Simulation summary

Mo(110)/OsSi(110) interface (bcc Mo, CsCl-type OsSi), layers listed bottom to top, 11:6 commensurate supercell, up to 1.4% strain, close-packed directions misaligned by 9° between successive crystals by r2SCAN (remark: this method missed its lab check; an idealized interface) -> work of adhesion between the lower Mo and the upper OsSi 4.11 J m-2